PBE gives a film, in (0001) orientation, of Pd$_{2}$Rh (≈14-Å-thick layer, film plane {111} in the underlying cubic frame, outermost Pd exchanged for Pt) a net magnetization of 0.10 μB per atom.
HSE06 predicts that a film, in (111) orientation, of strontium fluoride (SrF$_{2}$) (thickness ≈ 10 Å, H substituted for the outermost F) has a theoretical electronic band gap of 5.35 eV.
PBEsol predicts that a (101) film of NiFe (about 10 Å thick, with Pt for the outermost Fe) has a mean nearest-neighbour distance of 2.463 Å and an out-of-plane distance between the outermost atoms of 8.343 Å.
r2SCAN gives Co substituting for Ni (10-fold site) in PtNi3Ge2Si2 (Amm2) (1 in 12) (remark: doubtful: it includes the strain energy of another functional's geometry) a substitutional energy of 0.08 eV.
r2SCAN predicts that Cs2Au2I3Br3 (Fmm2) has a theoretical electronic band gap of 0.66 eV.
HSE06 gives the (11$\bar{2}$0) AlN$_{2}$Sc surface (R3m) (6.6 Å thin film) a VBM depth below vacuum of 4.93 eV.
SevenNet-0 (machine-learned potential) predicts that the (100) HfNZr surface (Cmmm) (7.5 Å thin film) has a surface formation energy of 1.63 J/m^2.
PBEsol predicts that O$_{12}$Si$_{3}$SnTi$_{2}$ (P1) has an E$_{form}$ of -2.65 eV per atom.
PBEsol predicts that the (010) surface of InBr (Cmcm) (18.1 Å film) has a conduction band minimum below the vacuum level of 3.39 eV.
MACE-MPA-0 (machine-learned potential) predicts that a sheet of SbVN2Cl2 (R3m) (1 layer) (remark: doubtful: it includes the strain energy of another functional's geometry) has an E$_{form}$ of -0.41 eV per atom.
PBE predicts that the (0001) alpha-yttrium trialuminide surface (6.8 Å thin film) has an average DOS within approximately ±0.2 eV of the Fermi level of 0.476 states/eV per atom.
LDA predicts that niobium-site tungsten ($\mathrm{W_{Nb}}$) in NbSi$_{4}$Ti (F222) (1 of 6 replaced) has an average DOS within approximately ±0.4 eV of the Fermi level of 0.295 states/eV per atom.
PBEsol predicts that C$_{6}$HfMo$_{3}$Ta$_{2}$ (Pm) has an E$_{form}$ of -0.37 eV per atom.
PBEsol gives titanium-site niobium ($\mathrm{Nb_{Ti}}$) in Al$_{2}$Ti (I4$_{1}$/amd) (1 of 8 replaced) an a-axis length of 3.936 Å, a cell length c of 24.17 Å, a ⟨d⟩ from the doped site to its 12 NNs of 2.826 Å and a ΔV$_{atom}$/V$_{atom}$ of 0.246 %.
PBEsol predicts that the (10$\bar{1}$0) SSn$_{3}$Te$_{2}$ surface (P$\bar{3}$m1) (11.2 Å thin film) has a theoretical electronic band gap of 0.00 eV.
r2SCAN predicts that a neutral phosphorus vacancy ($\mathrm{V_{P}}$) in As$_{3}$Ga$_{5}$P$_{2}$ (Cm) (vs. pure elements, 30 atoms/cell) has a formation energy E$_{f}$ of 3.82 eV.
LDA predicts that gallium-site germanium ($\mathrm{Ge_{Ga}}$) in CuPt-ordered AlAs$_{2}$Ga (1 of 7 replaced) (remark: doubtful: it includes the strain energy of another functional's geometry) has a substitutional energy of 1.46 eV.
PBEsol predicts that Ge$_{3}$Si$_{3}$Sn$_{2}$ (Cm) has a calculated density of 4.606 g/cm³, a mean nearest-neighbour distance of 2.434 Å, an a-axis length of 13.59 Å, a length of lattice vector b of 4.090 Å, a cell length c of 7.108 Å and a lattice angle β of the conventional cell of 99.98 degrees.
MACE-MPA-0 (machine-learned potential) predicts that Ni$_{2}$PdPtSi$_{4}$Ti$_{4}$ (Pm) has a transverse acoustic velocity v$_{T}$ in polycrystalline form of 3.443 km s⁻¹ and an elastic Debye temperature θ$_{D}$ of 472.8 K.
PBE predicts that germanium-site aluminum ($\mathrm{Al_{Ge}}$) in GeO$_{6}$Si$_{2}$ (C2) (1 of 4 replaced) has a total spin moment m$_{s}$ of the cell of 1 Bohr magnetons and a maximum site-projected spin moment of 0.132 Bohr magnetons.
optB88-vdW gives Cs3KLi2La2Cl12 (P-4m2) (remark: doubtful) a m$_{h}$* (harmonic average over directions) of 2.030 m0.
rSCAN predicts that a neutral silicon vacancy ($\mathrm{V_{Si}}$) in low cristobalite (silica) (24-atom host supercell, Si-rich regime) (remark: doubtful: it includes the strain energy of another functional's geometry) has a formation energy E$_{f}$ of 16.71 eV.
MACE-MPA-0+D3(BJ) (machine-learned potential) gives HfZrGe2O8 (I-4) an E$_{form}$ of -2.82 eV per atom.
PBEsol predicts that a film, in (001) orientation, of iron (Fe) (thickness ≈ 8 Å, Ni substituted for the outermost Fe) (remark: doubtful: the cells may be in different spin or electronic states, so their differences needn't come from the stated change) has an average DOS within approximately ±0.2 eV of the Fermi level of 1.047 states/eV per atom.
PET-OMat-S (machine-learned potential) predicts that a neutral nitrogen vacancy ($\mathrm{V_{N}}$) (next to 2 Ti and 4 Zr) in N$_{2}$TiZr$_{3}$ (Amm2) (vs. pure elements, 24 atoms/cell) has a formation energy E$_{f}$ of 4.12 eV.
PBE gives lithium-site lead ($\mathrm{Pb_{Li}}$) (site 1 of 2) in Ag$_{3}$Li$_{4}$NaS$_{4}$ (P$\bar{4}$3m) (12.5% Pb-doped) (remark: doubtful) a total spin moment m$_{s}$ of the cell of 0.173 Bohr magnetons and a maximum site-projected spin moment of 0.013 Bohr magnetons.
HSE06@PBE predicts that Zr2SnSiO8 (I-4m2) has a theoretical electronic band gap of 5.19 eV.
PBEsol gives the (110) tetragonal chromium monoboride surface (4.1 Å thin film) (remark: doubtful) a workfunction of 5.15 eV. As measured, CrB (Cmcm) has a work function of 3 eV (thermionic emission).
PBEsol gives the (11$\bar{2}$0) Al$_{3}$AsNP surface (P3m1) (7.3 Å thin film) a VBM depth below vacuum of 5.31 eV.
PBEsol+D3(BJ) gives As$_{4}$S$_{3}$Se$_{3}$ (Cm) (remark: doubtful) an average electron effective mass of 0.16 m0.
r2SCAN gives neutral lithium in an interstitial position ($\mathrm{Li_{i}}$) in GeSb$_{2}$SeTe$_{3}$ (R3m) (simulation box of 28 atoms) a theoretical widest DOS gap near the Fermi level E$_{F}$ of 0.434 eV and a theoretical gap between the highest occupied and lowest unoccupied levels of 0.000 eV.
vdW-DF-C09 gives a neutral tungsten vacancy ($\mathrm{V_{W}}$) (next to 3 S and 3 Se) in tungsten sulfoselenide (WSeS) (P$\bar{6}$m2) (simulation box of 36 atoms) (remark: doubtful) a total spin moment m$_{s}$ of the cell of 0.202 Bohr magnetons and a maximum site-projected spin moment of 0.042 Bohr magnetons.